First-principles data

Cu11Zn3GeS15 (space group Cm) / r2SCAN meta-GGA / reflectance contrast between polarisations at 555 nm 1 points
LaCuAsO (space group P4/nmm) / r2SCAN meta-GGA / reflectance contrast between polarisations at 555 nm 14 points
KBa3Bi4O12 (space group P-42m) / r2SCAN+rVV10 / reflectance contrast between polarisations at 555 nm 2 points
CaTh3P4 (space group Pm-3m) / r2SCAN meta-GGA / reflectance contrast between polarisations at 555 nm 0 points
Ba4Bi3SiO12 (space group R-3), wavelength: 555, thickness: 200 / r2SCAN meta-GGA / reflectance contrast between polarisations at 555 nm 12 points
Cu4SiS5 (space group I-4) / r2SCAN meta-GGA / reflectance contrast between polarisations at 555 nm 2 points
W6MoRe2O24F3 (space group C2/m) / r2SCAN meta-GGA / reflectance contrast between polarisations at 555 nm 16 points
Hf7C5Cl4 (space group P-3m1), wavelength: 555, thickness: 200 / DFT (PBEsol) / reflectance contrast between polarisations at 555 nm 1 points
Na2TlW2Mo2O12 (space group P42/nnm) / r2SCAN meta-GGA / reflectance contrast between polarisations at 555 nm 0 points
Ca2Y3Te4F2 (space group P-3m1) / r2SCAN+rVV10 / reflectance contrast between polarisations at 555 nm 2 points
Y14N9S5 (space group R-3m) / r2SCAN meta-GGA / reflectance contrast between polarisations at 555 nm 12 points
Lu5Zr2TiN8 (space group C2/m), wavelength: 555, thickness: 200 / DFT (PBEsol) / reflectance contrast between polarisations at 555 nm 1 points
Sc5HfTi2N8 (space group P2/m) / r2SCAN meta-GGA / reflectance contrast between polarisations at 555 nm 4 points
Tm5Mg2S8 (space group Immm) / r2SCAN meta-GGA / reflectance contrast between polarisations at 555 nm 8 points
La8Mg2P3S6 (space group R-3m), wavelength: 555, thickness: 200 / DFT (PBEsol) / reflectance contrast between polarisations at 555 nm 1 points
AlTi4Si2N8 (space group R3m) / r2SCAN meta-GGA / reflectance contrast between polarisations at 555 nm 1 points
Li2Ca6Sc4O11 (space group R3m), wavelength: 555, thickness: 200 / r2SCAN meta-GGA / reflectance contrast between polarisations at 555 nm 4 points
Cu7S3Cl4 (space group Cm) / r2SCAN meta-GGA / reflectance contrast between polarisations at 555 nm 5 points